Calculated properties

Within DFT-PBE, ScRe6Sn6 (space group P6/mmm) (on the lattice of ScMn6Sn6) is found to have an electronic DOS in a window of about ±0.4 eV centered on the Fermi energy of 0.819 states/eV per atom.
ZrNb5CN5 (space group P3m1) (+3% uniaxial strain along [11-20]) was studied in DFT-PBE, where its electronic DOS in a window of about ±0.4 eV centered on the Fermi energy equals 0.299 states/eV per atom.
Y3Pd4 (space group R-3) (at 2 GPa) was studied in DFT-r2SCAN, where its electronic DOS in a window of about ±0.4 eV centered on the Fermi energy equals 0.479 states/eV per atom.
Sn3Pb3P8 (space group P-6) (at 1 GPa) was studied in DFT (LDA), where its electronic DOS in a window of about ±0.4 eV centered on the Fermi energy equals 0.503 states/eV per atom.